ordered Zr0.25Ti0.75O2 (Cm, #8), neutral titanium vacancy (VTi) (site 2 of 3), 36-atom supercell
functional: PBEsol
total spin moment ms of the cell: 4 μ_B
maximum site-projected spin moment: 0.548 μ_B

Bi2O2Se (bismuth oxyselenide) (I4/mmm, #139), titanium substitutional on bismuth (TiBi), 1 out of 10
functional: PBE
total spin moment ms of the cell: 0.927 μ_B
maximum site-projected spin moment: 0.602 μ_B